First-principles data

r2SCAN meta-GGA predicts that Cl on Cu's site at the top of the slip by 1/6[11-2] on (111) in Cu in Fm-3m has a net atomic charge of Cl from Bader analysis, site nearest the fault plane of -0.60 e, a nearest-neighbor distance of Cl on the site nearest the fault plane of 2.475 Å, a Bader charge of Cl far from the fault of -0.60 e, a nearest-neighbor distance of Cl far from the fault of 2.599 Å and a ΔV_rel at a site remote from the fault plane of 8.6 Å^3.

r2SCAN meta-GGA predicts that the Σ7 (0001) twist grain boundary in hcp Ru (remark: this method missed its lab check) has an E_GB of 1.159 J/m² and an areal excess volume of 0.14 Å.

RPBE//rev-vdW-DF2 gives CoBr2 in P-3m1 (remark: not checked against measurements; open d shells are described poorly without a U) a formation energy per atom (from solid Co and Br₂ gas) of -0.3 eV atom⁻¹.

r2SCAN+rVV10 gives a single Mo adatom at a close-packed step on Mo(110) with Co in every other edge site (remark: this method missed its lab check on metal adatoms; the added element's arrangement is assumed) an adatom binding energy at the foot of the step, relative to the free atom (negative if bound) of -5.392 eV.

rev-vdW-DF2//r2SCAN+rVV10 gives the reaction Hf(NO3)4 → Hf(NO3)3* + NO3* on amorphous TiO2 with 4.1×10¹⁴ OH/cm² (1.46 nm² cell) (remark: not checked against measurements; one patch of a glass that a learned potential made) a ΔE_rxn (separated reactants → adsorbed products, surface annealed) of -1.33 eV.

LAK on r2SCAN geometries predicts that a Zn atom (bonded to 5 O; 3.71 Å from the defect) at interstitial H (charge -1; as H on metal; nearest metals Zn at 1.6 Å, Ga at 2.6 Å, Zn at 2.6 Å, Zn at 3.0 Å and Ga at 3.1 Å) in amorphous Ga-Zn oxide (Ga:Zn = 1:1) (remark: such values missed their lab check; a learned potential made the glass; usually not the lowest form at this charge) has a C_Q(⁶⁷Zn) of 15.4 MHz.

RPBE//rev-vdW-DF2 gives the elementary step CH3O* + * → CH3* + O* on Ir(111) (remark: not checked against measurements) a reaction energy E_rxn, non-interacting separate adsorbates of -0.45 eV.

r2SCAN ΔSCF predicts that an O atom (neighbours Ga at 1.84 Å (which has 4 O), Zn at 1.85 Å (3 O), Zn at 1.90 Å (3 O); 2.82 Å from the defect) at an O vacancy (charge 0; the missing O was bonded to 1 In and 3 Zn; nearest metals Zn at 1.8 Å, In at 1.9 Å, Zn at 2.3 Å and Zn at 2.7 Å) in amorphous InGaZnO4 of low density (5.24 g/cm³) (remark: not checked against measurements; a learned potential made the glass) has an O 1s chemical shift in binding energy, referenced to the average of all O sites in the defect-free film of 0.40 eV.

r2SCAN+rVV10 gives antipolar orthorhombic (Pbca) ZrO2 with Si on 6.25% of the cation sites, with the dopants filling adjacent cation planes in turn, normal to the polar phase's c axis (stress-free, Zr30Si2O64 cell) a V/N_cation of 33.68 Å^3.

LAK + Boltzmann transport with a constant mean free path predicts that La4CoCd in F-43m, No. 216 (r2SCAN structure) (remark: the same calculation in r2SCAN missed its lab check) has a weak-field ordinary Hall coefficient at 295 K of -12.1 ×10⁻¹⁰ m³/C.

PBE0-D3(BJ) on r2SCAN+rVV10 geometries gives the reaction Si-O + H2O → Si-OH + H-O of one molecule with one Si-O bond in amorphous phase of Y2Si2O7 (at one 1.57 Å bond picked for a low transition state, with the attacked Si bonded to 4 O, and the leaving O to 1 Si and 1 Y at an angle of 139° to the bond) (remark: a learned potential made the glass; the attacked bond doesn't fully break) a calculated supercell band gap at Γ in the product state of 6.69 eV.

HSE06-D3(BJ)//r2SCAN+rVV10 predicts that the etch step (*Si)2(*SiH)Si(OH) + OH(g) → Si-O-Si, with the radical bridging the two atoms whose bond has parted (OH• breaking the Si-Si dimer bond) on Si(100)-(2×1), with one H on each dimer atom (1.18 nm² cell) (remark: not checked against measurements; its electronic state is in doubt) has an energy change from the separated reactants to the product of -2.70 eV.

LAK predicts that YReB4 in Pbam (r2SCAN structure, axes c < a < b) has a mean Fermi velocity v_F of 3.44 ×10⁵ m/s.

optB88-vdW//r2SCAN+rVV10 predicts that the reaction Si(nBu)(OH)3 → C4H11O3Si* + H* (by O-H scission, opening one of the surface's Si-O bonds; Si(nBu)(OH)3 = butyltrihydroxysilane) on amorphous SiO2 with 4.1×10¹⁴ OH/cm² (1.45 nm² cell) (remark: r2SCAN+rVV10 missed its lab check on barriers; one patch of a glass that a learned potential made; the slab has a lower form) has an activation energy from the adsorbed state of 1.07 eV and a saddle-point energy relative to the isolated reactants of -0.53 eV.

rev-vdW-DF2 predicts that the elementary step BHCl* + * → BH* + Cl* on W(110) has a r(B···Cl) of the scissile bond in the transition structure of 2.19 Å, a ν‡ (magnitude of the imaginary frequency, fixed slab) of 204 cm-1, a total net Bader charge of the adsorbed species in the TS geometry of -0.98 e and a ZPE(TS) − ZPE(reactant state) of -0.03 eV.

ωB97M-V/C-PCM//B3LYP-D4 predicts that the attack by water, facilitated by aqueous H2PO4⁻, that cleaves the Si–N linkage of a Si(NH2)3-NHSiH3 cluster representing silicon nitride (3 further explicit waters, etchant at 1 mol/L, associative path) (remark: this method missed its lab check; another path, with a much lower barrier, may be taken instead; ωB97M-V's Si-N barriers are far below those from measured etch rates) has a Gibbs energy of activation at 25 °C taken as the largest increase from the reactants or any preceding minimum of 55.9 kJ/mol and a log10 of the Eyring rate constant per bond (s⁻¹) at 25 °C and 1 M etchant of 3.0.

ωB97X-D3(BJ) gives gaseous PbCl4⁻ (doublet, anion of: lead tetrachloride) a Hirshfeld partial charge on lead of 0.41 e, a q_Hirshfeld per Cl atom of -0.35 e, a Hirshfeld N_α − N_β for the Pb atom of 0.22 and a Hirshfeld spin population on each Cl atom of 0.19.

PBE0-D3(BJ)//ωB97X-D3(BJ) predicts that the gas-phase dissociative electron attachment e⁻ + SiCl3(O2CH) → SiCl3 + O2CH⁻ (remark: not checked against measurements) has a thermodynamic energy threshold E_thr at 0 K of 1.38 eV.

PBEsol on HSE06 geometries gives Cl on C's site next to a vacancy of Si in 4H-SiC in P63mc (4H polytype, charge 0, spin 1/2, on the hexagonal site of C and the quasi-cubic site of Si, about C1 symmetry, nucleus: C with 4 Si at 1.87 to 1.90 Å, 2.93 Å from the atom with the most spin) an A_iso(¹³C) of 11.0 MHz, a ¹³C anisotropic hyperfine parameter b (A∥ = a + 2b) of 2.84 MHz and an integrated spin magnetization in the atom's Voronoi volume of 0.027 electrons.

RPBE//rev-vdW-DF2 gives the reaction Ir(EtCp)(cod)* → Ir(EtCp)* + cod* on Si-terminated IrSi(011) (axes b < a < c) (cod: 1,5-cyclooctadiene) (remark: the path may rise further; the barrier may be far too high, as the path may not begin at the reactant's lowest pose; only an estimate, as no saddle converged) a transition-state level on the energy profile, with the gas-phase reactant as zero of 1.13 eV.

PW6B95-D3(BJ)//ωB97X-D3(BJ) gives the product complex of the gas-phase silylation Rh(EtCp)(CO)2 + SiH4 → Rh(SiH3)(CO)2 + EtCpH (singlet; EtCpH: 1-ethylcyclopentadiene) (remark: not checked against measurements) an enthalpy relative to the separated reactants at 298 K of 28.6 kJ/mol.

r2SCAN with HSE06 band edges + a polaron self-interaction correction gives interstitial Mg in B-Nb2O5 in C2/c (remark: a lower state may be missing; the host's gap is unsure) a (2+/+) level relative to the valence band maximum of 3.74 eV and a (2+/+) level's depth below the conduction band minimum of 0.32 eV.

scalar-relativistic r2SCAN predicts that a single gas-phase pair of neutral Br and Sn atoms (lowest electronic state found, spin-unrestricted) has a spin-squared expectation value ⟨S²⟩ at 0.7 Å of 3.76, a spin-squared expectation value ⟨S²⟩ at 0.8 Å of 0.77, a spin-squared expectation value ⟨S²⟩ at 0.9 Å of 0.76, a spin-squared expectation value ⟨S²⟩ at 1 Å of 0.76, a spin-squared expectation value ⟨S²⟩ at 1.1 Å of 0.76 and a spin-squared expectation value ⟨S²⟩ at 1.2 Å of 0.76.

PBEsol on rescaled r2SCAN geometries gives a suspended 0.63 nm diameter [110]-oriented nanowire of tantalum in Im-3m, No. 229 (8 atoms per repeat) (remark: not checked against measurements) a formation energy per atom relative to the parent bulk crystal at 0 K of 2.095 eV atom⁻¹ and an excess energy per unit nominal surface area at 0 K of 2.96 J/m².

PBEsol on r2SCAN+rVV10 geometries gives an isolated slab with 2 metal-atom layers built from bulk P21/c HfO2 in the (100) orientation (bare) (remark: not checked against measurements) a surface energy (mean of both faces) of 1.7 J/m², an E_rel (reference: bulk monoclinic P21/c) of 1426.4 meV per cation and an absolute electrostatic potential energy difference between the vacuum regions on either side of the slab of 0.00 eV.

rev-vdW-DF2 predicts that the band of the Ge-O stretch of OH bonded to Ge (one mode per cell) at the reacting site before the step O-H* + MoO2Cl2 → O-MoO2Cl* + HCl on Ge(100)-(2×1), with one OH and one H on each dimer, and every OH on the same side of the row (1.3 nm² cell) (remark: not checked against measurements) has an IR intensity per cell with the field normal to the surface of 28 km/mol.

TASK on r2SCAN geometries gives ZnO (hexagonal, P63mc) with 2.78% F occupancy on the O site (1.2×10²¹ cm⁻³) (periodic array of neutral dopants, at the undoped r2SCAN lattice, no spin-orbit coupling) (remark: not checked against measurements) a free-electron density normalized to the dopant density (n/N_dop) of 1.

HSE06 hybrid DFT gives MoAl5 in P6322, No. 182 (r2SCAN structure) a resistivity–mean free path product for transport along a, constant-λ approximation of 24.4 ×10⁻¹⁶ Ω m², a product of bulk resistivity and electron mean free path for current along c, with constant mean free path of 30.1 ×10⁻¹⁶ Ω m² and a ratio λ/⟨σ⟩ of mean free path to direction-averaged conductivity (constant λ) of 26.1 ×10⁻¹⁶ Ω m².

r2SCAN+rVV10 predicts that Y-doped wurtzite Al0.75Sc0.25N with Y on 16.7% of cation sites ((0001) film at +3% biaxial strain, one quasi-random Al28Sc12Y8N48 cell) (remark: this method missed its lab check) has a square of the thickness-mode electromechanical coupling factor k_t of 33.3 %.

r2SCAN meta-GGA predicts that potassium hexaboride in Pm-3m, No. 221 (r2SCAN structure) has an areal ballistic conductance for transport normal to the (001) plane of 0.410 ×10¹⁵ S/m², an areal ballistic conductance for transport normal to the (110) plane of 0.433 ×10¹⁵ S/m² and an areal ballistic conductance for transport normal to the (111) plane of 0.421 ×10¹⁵ S/m².

DFT-LDA predicts that hexagonal wurtzite GaN having Zn on 12.5% of its cation sites and compensating vacancies on 4.17% of its N sites (stress-free, one quasi-random Ga42Zn6N46 cell, single domain) (remark: not checked against measurements) has a C11 of 314 GPa, a C12 of 124 GPa, a C13 of 94 GPa, a C33 of 352 GPa and a C44 of 80 GPa.

transition-state theory on r2SCAN+rVV10 with PBEsol's prefactor gives a single Ru adatom at an A step (with a square microfacet) of Rh(111) (remark: this method missed its lab check on barriers; functionals disagree on its spin; the slab's magnetism may be an artefact; the prefactor is assumed, and may be tenfold off) a Γ_ex per path for step descent at 25 °C of 4.1e+08 s⁻¹, a Γ_ex per path for step descent at 100 °C of 2.6e+09 s⁻¹, a Γ_ex per path for step descent at 250 °C of 2.1e+10 s⁻¹ and a Γ_ex per path for step descent at 400 °C of 6.9e+10 s⁻¹.